monoclinic BaBiO3 (C2/m), +1.5% uniaxial strain along [001] by r²SCAN → calculated lowest direct bandgap 1.226 eV
Ga4PbBaO8 (#6), constrained to the BaPbAl4O8 lattice by LAK → calculated lowest direct bandgap 4.124 eV
ordered MgS0.6Te0.4 (#71) by HSE → calculated lowest direct bandgap 0.976 eV
In3AlNAs3 (P3m1), +2.4% biaxial strain in the (0001) plane, other dimensions held by r2SCANh → calculated lowest direct bandgap 0.234 eV
CuAgP2O4 (P1) by GGA-PBEsol → calculated lowest direct bandgap 2.709 eV
B3 BeTe, uniaxial strain ε = +2.4% along [110] by M08-SO → calculated lowest direct bandgap 6.167 eV; vs expt.: unstrained BeTe (F-43m): smallest direct gap = 4.1 eV (298 K)
AlScHgSe2Te2 (#5), constrained to the HgAlGaSe2Te2 lattice by evGW0@r2SCAN → calculated lowest direct bandgap 2.242 eV
CaH2Te2 (#164) by r²SCAN → calculated lowest direct bandgap 2.691 eV